Simulation summary

[LAK on r2SCAN geometries] Ta-substituted β-Ga2O3 (C2/m, Ta on Ga sites, Ta/(Ta+Ga) = 8.33 at.%, 3.2×10²¹ cm⁻³), neutral impurity under periodic boundary conditions, site surrounded by 6 O, site-symmetry group m (Cs), cell held at the undoped r2SCAN lattice, without spin-orbit coupling (remark: the same calculation in HSE06 missed its lab check; dopant states pin the Fermi level, so the carrier count is an estimate): optical effective mass along a of the undoped host in the rigid-band approximation at the same electron concentration = 0.531 m₀, m*_opt along b (rigid-band model of the undoped host at the same electron density) = 0.505 m₀, optical effective mass perpendicular to the ab plane of the undoped host in the rigid-band approximation at the same electron concentration = 0.506 m₀
[LAK on r2SCAN geometries] MgZnO2 (Pmc21) with 6.25% of the O sites occupied by F (2.6×10²¹ cm⁻³), ordered alloy, periodic array of neutral dopants, site beside 2 Mg and 2 Zn, at the undoped r2SCAN lattice, site symmetry m, no spin-orbit coupling (remark: the same calculation in HSE06 missed its lab check; another form is close in energy, and other methods may prefer it): optical effective mass along a of the undoped host in the rigid-band approximation at the same electron concentration = 0.587 m₀, m*_opt along b (rigid-band model of the undoped host at the same electron density) = 0.606 m₀, optical effective mass along the c axis (undoped host, rigid bands, same electron concentration) = 0.596 m₀
[TASK on r2SCAN geometries] MgZnO2 (Pmc21) with Cl on 1.56% of the O sites (6.6×10²⁰ cm⁻³), ordered alloy, periodic array of neutral dopants, site beside 2 Mg and 2 Zn, at the undoped r2SCAN lattice, site symmetry m, no spin-orbit coupling (remark: the same calculation in HSE06 missed its lab check; another form is close in energy, and other methods may prefer it): optical effective mass along a of the undoped host in the rigid-band approximation at the same electron concentration = 0.446 m₀, m*_opt along b (rigid-band model of the undoped host at the same electron density) = 0.473 m₀, optical effective mass along the c axis (undoped host, rigid bands, same electron concentration) = 0.458 m₀